Computed values

According to DFT-r2SCAN, Cl substituting for Co at the Σ9 (221)[1-10] symmetric tilt grain boundary in fluorite CoSi2 (0.79 at/nm² of solute) (remark: not checked against measurements) has a segregation energy at the most favorable site relative to the corresponding bulk CoSi2 site, negative if segregating of -0.13 eV.